First-principles data

Q: What does r²SCAN give for Rb (space group Fddd) (remark: doubtful)?
A: The average nearest-neighbor distance ⟨dNN⟩ is 4.606 Å and the minimum distance from Rb to any other atom is 4.606 Å.

Q: What does r²SCAN give for Pb2TiSe2S2 (space group Fmm2) (on the lattice of Cd2TiSe2S2)?
A: The average nearest-neighbor distance ⟨dNN⟩ is 2.418 Å and the ⟨d⟩ from the Pb site to its 4 NNs is 2.766 Å.

Task: estimate the rVV10 result for α-oxygen (space group C2/m) (at 3 GPa) (remark: doubtful).
Answer: average nearest-neighbor distance ⟨dNN⟩ 1.226 Å, shortest bond length from O to its first coordination sphere 1.226 Å, largest O–ligand distance in the first coordination shell 1.226 Å and relative change in volume ΔV/V0 -21.23 %

Task: estimate the r²SCAN result for H2RbSn (space group C2) (on the lattice of RbGeH2).
Answer: average nearest-neighbor distance ⟨dNN⟩ 2.039 Å and ⟨d⟩ from the Sn site to its 2 NNs 1.789 Å

Q: What does r²SCAN give for Cs2PoBrCl5 (space group I4mm) (+3% biaxial strain in the (100) plane, other dimensions held)?
A: The average nearest-neighbor distance ⟨dNN⟩ is 2.901 Å, the shortest bond length from Cl to its first coordination sphere is 2.617 Å and the largest Cl–ligand distance in the first coordination shell is 2.621 Å.

Q: What does HSE give for BrMgSbTe2 (space group C2/m) (on the lattice of MgSbSe2Br)?
A: The average nearest-neighbor distance ⟨dNN⟩ is 2.746 Å and the mean first-shell distance ⟨R⟩ for the Te site is 2.861 Å.

Q: What does r²SCAN give for copper trifluoride (space group P6322) (-3% biaxial strain in the (10-10) plane, other dimensions held)?
A: The average nearest-neighbor distance ⟨dNN⟩ is 1.853 Å, the shortest bond length from F to its first coordination sphere is 1.849 Å and the largest F–ligand distance in the first coordination shell is 1.867 Å.

Task: estimate the r²SCAN result for Cu2GaS4Y (space group I-4) (on the lattice of Cu2InGaS4).
Answer: average nearest-neighbor distance ⟨dNN⟩ 2.311 Å and ⟨d⟩ from the Y site to its 4 NNs 2.575 Å

Task: estimate the r²SCAN result for Mg2CdZnSe4 (space group P-4m2) (+2% biaxial strain in the (110) plane, other dimensions held).
Answer: average nearest-neighbor distance ⟨dNN⟩ 2.580 Å, shortest bond length from Cd to its first coordination sphere 2.675 Å and largest Cd–ligand distance in the first coordination shell 2.675 Å

Q: What does r²SCAN give for BiLa3O12Sc4 (space group P1) (+2% biaxial strain in the (001) plane, other dimensions held)?
A: The average nearest-neighbor distance ⟨dNN⟩ is 2.154 Å, the shortest bond length from O to its first coordination sphere is 2.038 Å and the largest O–ligand distance in the first coordination shell is 2.506 Å.

Task: estimate the GGA-PBEsol result for CdMgO4Zn2 (space group Cmmm) (+1.5% shear strain between [010] and [001]).
Answer: average nearest-neighbor distance ⟨dNN⟩ 2.129 Å, shortest bond length from Mg to its first coordination sphere 2.092 Å and largest Mg–ligand distance in the first coordination shell 2.093 Å

Q: What does r2SCAN+D3(BJ) give for S2SeTeZr2 (space group P3m1) (+1.5% biaxial strain in the (0001) plane, other dimensions held)?
A: The average nearest-neighbor distance ⟨dNN⟩ is 2.672 Å, the shortest bond length from Zr to its first coordination sphere is 2.598 Å and the largest Zr–ligand distance in the first coordination shell is 2.903 Å.

Q: What does r²SCAN give for Bi2OS2 (space group Ibam) (+1.5% shear strain between [100] and [001])?
A: The average nearest-neighbor distance ⟨dNN⟩ is 2.439 Å, the shortest bond length from Bi to its first coordination sphere is 2.308 Å and the largest Bi–ligand distance in the first coordination shell is 2.378 Å.

Task: estimate the r²SCAN result for Ga2InN3 (space group P3m1) (on the lattice of InAl2N3).
Answer: average nearest-neighbor distance ⟨dNN⟩ 1.936 Å and ⟨d⟩ from the Ga site to its 4 NNs 1.945 Å

Task: estimate the r²SCAN result for NiSn2 (space group R-3m) (on the lattice of AuSn2).
Answer: average nearest-neighbor distance ⟨dNN⟩ 2.870 Å and ⟨d⟩ from the Ni site to its 8 NNs 2.912 Å

Q: What does r²SCAN give for In2P2S2SeTe5 (space group P1) (+1% uniaxial strain along [010], other dimensions held)?
A: The average nearest-neighbor distance ⟨dNN⟩ is 2.330 Å, the shortest bond length from S to its first coordination sphere is 2.049 Å and the largest S–ligand distance in the first coordination shell is 2.051 Å.

Task: estimate the r²SCAN result for Hg4SSe2Te (space group P3m1) (on the lattice of Cd4SSe2Te).
Answer: average nearest-neighbor distance ⟨dNN⟩ 2.641 Å and ⟨d⟩ from the Hg site to its 4 NNs 2.678 Å

Task: estimate the r²SCAN result for dicobalt nitride (space group Pnnm) (+1.8% shear strain between [010] and [100]).
Answer: average nearest-neighbor distance ⟨dNN⟩ 1.860 Å, shortest bond length from N to its first coordination sphere 1.847 Å and largest N–ligand distance in the first coordination shell 1.889 Å

Q: What does r2SCAN+rVV10 give for CdGe2O6Sn (space group R3) (on the lattice of MgSnGe2O6)?
A: The average nearest-neighbor distance ⟨dNN⟩ is 1.933 Å.

Task: estimate the r²SCAN result for Ga2AlBSb4 (space group P3m1) (+2% biaxial strain in the (0001) plane, other dimensions held).
Answer: average nearest-neighbor distance ⟨dNN⟩ 2.549 Å, shortest bond length from Ga to its first coordination sphere 2.632 Å and largest Ga–ligand distance in the first coordination shell 2.675 Å

Task: estimate the r²SCAN result for AlCdRh2 (space group Fm-3m) (on the lattice of CdRh2In).
Answer: average nearest-neighbor distance ⟨dNN⟩ 2.765 Å and ⟨d⟩ from the Al site to its 8 NNs 2.765 Å

Q: What does GGA-PBEsol give for CGdSn (space group P4/nmm) (on the lattice of GdSnO)?
A: The average nearest-neighbor distance ⟨dNN⟩ is 2.573 Å and the ⟨d⟩ from the C site to its 4 NNs is 2.299 Å.

Q: What does GGA-PBEsol give for BiBr5IInRb2 (space group P1) (on the lattice of K2InBiIBr5)?
A: The average nearest-neighbor distance ⟨dNN⟩ is 2.992 Å and the ⟨d⟩ from the Rb site to its 6 NNs is 3.511 Å.

Task: estimate the r²SCAN result for Ir3Au (space group R-3m) (+2% biaxial strain in the (0001) plane, other dimensions held).
Answer: average nearest-neighbor distance ⟨dNN⟩ 2.721 Å, shortest bond length from Ir to its first coordination sphere 2.691 Å and largest Ir–ligand distance in the first coordination shell 2.898 Å

Q: What does GGA-PBEsol give for CdSeSnTe (space group Pm) (on the lattice of SnZnSeTe)?
A: The average nearest-neighbor distance ⟨dNN⟩ is 2.793 Å and the ⟨d⟩ from the Cd site to its 3 NNs is 2.874 Å.

Task: estimate the r²SCAN result for CuHf2Ru (space group Fm-3m) (+1.6% uniaxial strain along [110], other dimensions held).
Answer: average nearest-neighbor distance ⟨dNN⟩ 2.798 Å, shortest bond length from Hf to its first coordination sphere 2.797 Å and largest Hf–ligand distance in the first coordination shell 2.831 Å

Task: estimate the r²SCAN result for Br2F4GeRb2 (space group I4/mmm) (+2.25% biaxial strain in the (100) plane, other dimensions held).
Answer: average nearest-neighbor distance ⟨dNN⟩ 2.197 Å, shortest bond length from Rb to its first coordination sphere 2.888 Å and largest Rb–ligand distance in the first coordination shell 2.908 Å

Q: What does r²SCAN give for Ge3Y (space group Cmcm) (+2% uniaxial strain along [010], other dimensions held)?
A: The average nearest-neighbor distance ⟨dNN⟩ is 2.620 Å, the shortest bond length from Y to its first coordination sphere is 2.983 Å and the largest Y–ligand distance in the first coordination shell is 3.308 Å.

Task: estimate the GGA-PBEsol result for CuGaSr (space group P4/nmm) (on the lattice of SrRhGa).
Answer: average nearest-neighbor distance ⟨dNN⟩ 2.726 Å and ⟨d⟩ from the Cu site to its 4 NNs 2.495 Å

Q: What does r²SCAN give for Cu3GeS4 (space group I-42m) (on the lattice of Ag3GeS4)?
A: The average nearest-neighbor distance ⟨dNN⟩ is 2.402 Å and the ⟨d⟩ from the Cu site to its 4 NNs is 2.467 Å.

Q: What does HSE give for cubic trilithium antimonide (+1.2% shear strain between [110] and [001])?
A: The average nearest-neighbor distance ⟨dNN⟩ is 2.804 Å, the shortest bond length from Sb to its first coordination sphere is 2.803 Å and the largest Sb–ligand distance in the first coordination shell is 2.838 Å.

Q: What does r2SCAN+D3(BJ) give for PtTe (space group R-3m) (+2.4% uniaxial strain along [1-100], other dimensions held)?
A: The average nearest-neighbor distance ⟨dNN⟩ is 2.610 Å, the shortest bond length from Pt to its first coordination sphere is 2.610 Å and the largest Pt–ligand distance in the first coordination shell is 2.745 Å.